Computed values

* Pb₇SnTe₈(100) surface (Fm3̄m): r2SCAN+rVV10 surface energy 0.35 J/m2
* Li₄AlO₂(0001) surface (R3̄m): DFT (r2SCAN) surface energy 0.84 J/m2
* Ti₂Co₂GeTe(201) surface (P4̄m2), nonmagnetic calculation: DFT (r2SCAN) (remark: may be polar) surface energy 1.91 J/m2
* Zr₂Mn₂FeAl(110) surface (Cmcm): DFT (r2SCAN) surface energy 2.00 J/m2
* Mo₉O₂₃F₈(001) surface (P1): r2SCAN+U+rVV10 surface energy 0.10 J/m2
* LiBiO₂(OH)₂(011) surface (P2₁/c): r2SCAN+D4 surface energy 0.71 J/m2
* TbCo₂P(021) surface (Pnma), nonmagnetic calculation: DFT (r2SCAN) surface energy 1.50 J/m2
* Be₁₁PtSe₁₂(100) surface (Fdd2): DFT (r2SCAN) surface energy 0.06 J/m2
* K₉BaO(CN₂)₄F(001) surface (P2): DFT (r2SCAN) surface energy 0.26 J/m2
* Ca3Pb3Bi6Te16 (C2/m), (001) surface: r2SCAN+rVV10 surface energy 0.21 J/m2
* Rb₂HgH₄(102) surface (Pnma): DFT (r2SCAN) surface energy 0.25 J/m2
* Ni₃InGa₂(0001) surface (P6/mmm), another termination, nonmagnetic calculation: DFT (r2SCAN) surface energy 1.26 J/m2
* SrLa₄O₇(111̄) surface (C2/m): DFT (r2SCAN) surface energy 0.85 J/m2
* PbCoMnF₆(101̄1) surface (P312): DFT (r2SCAN) surface energy 0.41 J/m2
* MnFe₅Al₂(110) surface (P4̄m2): DFT (r2SCAN) surface energy 2.05 J/m2
* LiAl₂SbTe₂(010) surface (Cmc2₁): r2SCAN+rVV10 surface energy 0.25 J/m2